First-principles data

We ran GFN1-xTB (tight binding) on a 2D sheet of zirconium(IV) sulfide (biaxially strained in plane by +3%) and found that its total energy per atom referenced to zero strain is 19.91 meV per atom and its avg. in-plane σ_2D (tension > 0) is 2.653 N/m.
When AlNi (R3̄m, no. 166) (under biaxial strain of +3% in the (0001) plane) is calculated with EAM (force field), the total energy per atom referenced to zero strain is 18.08 meV per atom and the average in-plane stress (tensile positive) is 7.107 GPa.
When In6P3As2Sb (P-4m2) (+3% shear strain between [100] and [001]) is calculated with SevenNet-l3i5 (machine-learned potential), the total energy per atom referenced to zero strain is 2.364 meV per atom and the shear stress is 0.868 GPa.
When IrO₄Ti (I4̄m2, no. 119) (+1% uniaxial deformation along [110]) is calculated with CHGNet 0.3.0 (machine-learned potential), the total energy per atom referenced to zero strain is 0.290 meV per atom and the axial stress under uniaxial loading (tensile positive) is 0.751 GPa.
We ran PET-MAD-S 1.6+D3(BJ) (machine-learned potential) on GeO₈Zr₃ (Pmmm, no. 47) (+3% uniaxial deformation along [010], cell otherwise fixed) and found that its total energy per atom referenced to zero strain is 13.73 meV per atom and its axial stress under uniaxial loading (tensile positive) is 11.71 GPa.
We ran DFT (LDA) on CaFeH₆Mg (F4̄3m, no. 216) (+1.5% biaxial strain in (110), no Poisson relaxation) and found that its total energy per atom referenced to zero strain is 1.793 meV per atom and its average in-plane stress (tensile positive) is 2.634 GPa.
When C₂TaTi (R3̄m, no. 166) (+3% biaxial strain in (0001), no Poisson relaxation) is calculated with PET-OMat-S (machine-learned potential), the total energy per atom referenced to zero strain is 37.85 meV per atom and the average in-plane stress (tensile positive) is 17.77 GPa.
We ran PET-MAD-S 1.6 (machine-learned potential) on Si₄TiZr (C2/m, no. 12) (under biaxial strain of -1% in the (010) plane) and found that its total energy per atom referenced to zero strain is 2.101 meV per atom and its average in-plane stress (tensile positive) is -2.163 GPa.